First-principles data

[r²SCAN] VPt4Si5 in P3m1: lattice constant a = 3.933 Å, lattice constant c = 12.03 Å, density = 10.02 g/cm³, mean distance to the nearest neighbour = 2.449 Å, shortest distance from Pt to its first shell of neighbours = 2.413 Å, longest distance from Pt to its first shell of neighbours = 2.798 Å
[PBEsol] Fe13Ni in Amm2, (100) plane strained biaxially by +0.75% (remark: doubtful): lattice constant a = 3.867 Å, lattice constant b = 2.439 Å, lattice constant c = 29.97 Å, density = 9.220 g/cm³, mean distance to the nearest neighbour = 2.390 Å, shortest distance from Fe to its first shell of neighbours = 2.378 Å